Simulation summary

Within ωB97M-V//ωB97X-D3(BJ), the gas-phase ligand exchange Ti(N(CH3)2)3Cp + Al(CH3)3 → Ti(N(CH3)2)2(CH3)Cp + Al(N(CH3)2)(CH3)2 (remark: not checked against measurements) is found to have a 298 K reaction enthalpy of -8.9 kJ mol⁻¹, a free enthalpy of reaction ΔrG at 100 °C and 1 bar of -7.5 kJ mol⁻¹, a free enthalpy of reaction ΔrG at 200 °C and 1 bar of -7.9 kJ mol⁻¹, a free enthalpy of reaction ΔrG at 300 °C and 1 bar of -8.4 kJ mol⁻¹ and a free enthalpy of reaction ΔrG at 400 °C and 1 bar of -9.0 kJ mol⁻¹.

Within PW6B95-D3(BJ)//ωB97X-D3(BJ), the reaction of RuF₅ with SiH₂Cl₂ to form Ru(SiHCl₂)F₄ and HF in the gas phase (remark: not checked against measurements; a species has a lower, rearranged form) is found to have a 298 K reaction enthalpy of -168.5 kJ mol⁻¹.